First-principles data

Calculations on a Sn substitutional on Al (2-fold site) in BaMn₂Al₉ (P6/mmm, No. 191) (3.7% Sn doping) with DFT-PBEsol yield an average DOS within approximately ±0.4 eV of the Fermi level of 0.491 states/eV per atom, a DOS spin polarization near EF of -27.35 %, a net spin magnetization integrated over the cell of 8.192 Bohr magnetons and a maximum site-projected spin moment of 1.343 Bohr magnetons.
Calculations on a Sb substitutional on Bi in Ba₃ScBi₂O₉ (P-3m1, No. 164) (1/4 substitution) with DFT (r2SCAN) yield an average DOS within approximately ±0.4 eV of the Fermi level of 0.113 states/eV per atom.
With DFT-PBEsol, we obtain for a neutral Y monovacancy (next to 4 Ni and 4 Ru) in Y₄RuNi₃ (P4/mmm, No. 123) (32-atom supercell) an average DOS within approximately ±0.4 eV of the Fermi level of 0.654 states/eV per atom.
Calculations on niobium(IV) telluride (Cm, No. 8) with DFT (LDA) yield an average DOS within approximately ±0.4 eV of the Fermi level of 0.770 states/eV per atom.
With r²SCAN+SOC, we obtain for neutral Sb on the As site (site 1 of 2) in Y₆Sb₂As₃Te (P-1, No. 2) (36-atom supercell) an average DOS within approximately ±0.4 eV of the Fermi level of 0.206 states/eV per atom.
With hybrid DFT (HSE06), we obtain for a neutral In monovacancy (next to 12 Cu, 1 In and 3 Sn) in Cu₈In₃Sn (Cm, No. 8) (36-atom supercell) an average DOS within approximately ±0.4 eV of the Fermi level of 0.239 states/eV per atom.
Calculations on a Hf substitutional on Sr in SrAuIn₂Ge (I4mm, No. 107) (1/5 substitution) with N12 yield an average DOS within approximately ±0.4 eV of the Fermi level of 0.400 states/eV per atom.
Calculations on PtCo3Si2 (Pmc21) with DFT (r2SCAN) yield an average DOS within approximately ±0.4 eV of the Fermi level of 0.510 states/eV per atom, a DOS spin polarization near EF of -32.78 % and a maximum site-projected spin moment of 1.178 Bohr magnetons.